First-principles data

At the r2SCAN level, Zr2BeB3 in R-3 shows a V/N of 11 Å3/atom. At the r2SCAN+rVV10 level, Mg5O4(OH)F in P-3m1 shows a V/N of 9 Å3/atom.